Calculated properties

formula; case; theory; remark; shift of the top interface's electron barrier from the stoichiometric interface's [eV]
Mo/o-Hf0.5Zr0.5O2/Mo stack in short circuit ((001)-oriented Pca2_1 film, (110)-oriented metal); 8 cation planes thick, ordered alloy, bcc Mo strained to fit the film, abrupt single-domain model, polarization counted from cubic fluorite, with Mg in place of all the outermost cations and 1 O removed for each outermost cation at its top interface, polarized away from the top interface; LDA on r2SCAN+rVV10 geometries; "not checked against measurements; the film became distorted at an interface"; 0.87
Ru/o-Hf0.5Zr0.5O2/Ru stack in short circuit ((111)-oriented Pca2_1 film, (0001)-oriented metal); 6 cation planes thick, ordered alloy, hcp Ru strained to fit the film, abrupt single-domain model, polarization counted from cubic fluorite, with Mg in place of all the outermost cations and 1 O removed for each outermost cation at its top interface, polarized away from the top interface; PBEsol on r2SCAN+rVV10 geometries; not checked against measurements; 0.99